First-principles data

- FeCo2Ni5 in #65: optB88-vdW net moment 1.11 μB per atom
- (110) RhCo3 surface in #123, d_slab = 7.2 Å: DFT (LDA) net moment 1.37 μB per atom
- TaCrMo4C4 in #10: DFT-HSE06 net moment 0.22 μB per atom
- UNi2 in P63/mmc: DFT-PBEsol (remark: doubtful) net moment 0.41 μB per atom [observed: saturation moment per atom 0.04 μB]
- (010) NbCrTe5 surface in #11, d_slab = 9.6 Å: DFT-HSE06 net moment 0.37 μB per atom
- (10-10) LaVN2 surface in #152, d_slab = 11.2 Å: HSE12s net moment 0.35 μB per atom
- (110) Zr2TaFe surface in #99, d_slab = 10.9 Å: DFT-PBEsol net moment 0.09 μB per atom
- (010) Ba2CoN2 surface in #12, d_slab = 5.6 Å: DFT-r2SCAN net moment 0.41 μB per atom
- (11-20) Co3NiCu2 surface in #187, d_slab = 6.2 Å: DFT-HSE06 net moment 1.11 μB per atom
- Ba4MnCuSi6 in #42: DFT-HSE06 (remark: not the ground state) net moment 0.36 μB per atom
- (010) Ni5Al surface in #59, d_slab = 11.1 Å: DFT-PBEsol net moment 0.27 μB per atom
- (10-10) V2CrB6 surface in #191, d_slab = 8.9 Å: DFT-PBEsol net moment 0.00 μB per atom
- (001) CaFeGe2O6 surface in #15, d_slab = 7.8 Å: DFT-HSE06 net moment 0.40 μB per atom
- (100) MnFe2Ni surface in #139, d_slab = 5.2 Å: DFT-r2SCAN net moment 2.54 μB per atom
- (100) CdNiF4 surface in #65, d_slab = 10.4 Å: DFT-HSE06 net moment 0.33 μB per atom
- NbW3Co8 in #115: DFT-r2SCAN net moment 1.31 μB per atom